Computed values

When Ti2RhPtPb2 (P-6m2) (lattice parameters set to Ti2RhPtAl2 values) is calculated with HSE06, the average DOS within approximately ±0.2 eV of the Fermi level is 0.452 states/eV per atom.
When PdPtH6 (R-3) is calculated with PBEsol, the average DOS within approximately ±0.2 eV of the Fermi level is 0.132 states/eV per atom.
We ran HSE06 on LaAuSi2 (R-3m) and found that its average DOS within approximately ±0.2 eV of the Fermi level is 0.136 states/eV per atom.
When hafnium monosilicide (Fm-3m) is calculated with HSE06, the average DOS within approximately ±0.2 eV of the Fermi level is 0.192 states/eV per atom and the Fermi-surface average of v_F is 5.823 10⁵ m/s.
When Zr6C2N (P-31m) is calculated with r2SCAN+SOC, the average DOS within approximately ±0.2 eV of the Fermi level is 0.847 states/eV per atom.
When HfZrS2Te2 (P-3m1) is calculated with HSE06, the average DOS within approximately ±0.2 eV of the Fermi level is 0.237 states/eV per atom.
We ran r2SCAN+rVV10 on LaAuSn (P63/mmc) and found that its average DOS within approximately ±0.2 eV of the Fermi level is 0.423 states/eV per atom.
When Ti6AgSb2 (P-62m) is calculated with PBEsol, the average DOS within approximately ±0.2 eV of the Fermi level is 0.853 states/eV per atom, the isotropic shear modulus μ (Hill approximation) is 55.34 GPa, the E_Hill is 145.0 GPa, the elastic constant C11 is 206.4 GPa, the elastic constant C12 is 105.0 GPa and the elastic constant C13 is 95.04 GPa.
When Sc2SbTe (R-3m) is calculated with rSCAN, the average DOS within approximately ±0.2 eV of the Fermi level is 0.523 states/eV per atom and the Fermi-surface average of v_F is 4.834 10⁵ m/s.
When yttrium disilicide (P6/mmm) (+0.8% [0001] uniaxial strain) is calculated with AM05, the average DOS within approximately ±0.2 eV of the Fermi level is 0.579 states/eV per atom and the Fermi-surface average of v_F is 7.008 10⁵ m/s.
We ran MS1 on TaCuAl (P-62m) (on the lattice of TaIrAl) and found that its average DOS within approximately ±0.2 eV of the Fermi level is 0.733 states/eV per atom.
When TaNbC2 (P-6m2) is calculated with HISS, the average DOS within approximately ±0.2 eV of the Fermi level is 0.352 states/eV per atom and the Fermi-surface average of v_F is 7.369 10⁵ m/s.
When BaSrPt2As2 (P-3m1) is calculated with r2SCAN+SOC, the average DOS within approximately ±0.2 eV of the Fermi level is 0.675 states/eV per atom.
We ran GAM on ZrCuIn (F-43m) (lattice parameters set to ZrAuIn values) and found that its average DOS within approximately ±0.2 eV of the Fermi level is 0.283 states/eV per atom and its Fermi-surface average of v_F is 2.383 10⁵ m/s.
When PdSn2 (I4/mcm) is calculated with PBEsol, the average DOS within approximately ±0.2 eV of the Fermi level is 0.418 states/eV per atom.
When AlLa2Y (I-4m2) is calculated with HISS (remark: doubtful: the average over energy may be far from the value at the Fermi level itself, and can even change the other way), the average DOS within approximately ±0.2 eV of the Fermi level is 1.071 states/eV per atom.
When PdAg3 (I4/mmm) is calculated with HISS, the average DOS within approximately ±0.2 eV of the Fermi level is 0.210 states/eV per atom.
We ran revTPSS on NaSe3 (Imm2) and found that its average DOS within approximately ±0.2 eV of the Fermi level is 0.315 states/eV per atom and its Fermi-surface average of v_F is 4.583 10⁵ m/s.
When NbCo5 (P-62m) (lattice parameters set to MnCo5 values) is calculated with PBEsol, the average DOS within approximately ±0.2 eV of the Fermi level is 1.139 states/eV per atom, the degree of spin polarisation around E_F is 1.74 % and the maximum site-projected spin moment is 0.790 μB.
We ran LDA (VWN) on Sn3Ge2C (I-4m2) and found that its average DOS within approximately ±0.2 eV of the Fermi level is 0.158 states/eV per atom.
We ran HSE06 on NiAuBi3 (P21/m) and found that its average DOS within approximately ±0.2 eV of the Fermi level is 0.364 states/eV per atom, its isotropic shear modulus μ (Hill approximation) is 15.38 GPa, its E_Hill is 41.82 GPa, its Hill-averaged Poisson ratio is 0.360, its v_L (polycrystal) is 2.433 km s⁻¹ and its aggregate shear-wave velocity V_S is 1.139 km s⁻¹.
When MgSc3Ir2 (P4/mmm) is calculated with AM05, the average DOS within approximately ±0.2 eV of the Fermi level is 0.468 states/eV per atom.
When Mo4Ir3Pt (Fmm2) is calculated with rev-vdW-DF2, the average DOS within approximately ±0.2 eV of the Fermi level is 0.578 states/eV per atom.
We ran LDA on CrB-type calcium monosilicide (Cmcm) (-3% strain along the [100] axis, no transverse cell relaxation) and found that its average DOS within approximately ±0.2 eV of the Fermi level is 0.485 states/eV per atom, its Fermi-surface average of v_F is 3.889 10⁵ m/s, its strain energy is 6.705 meV per atom and its σ (uniaxial, tension positive) is -3.277 GPa.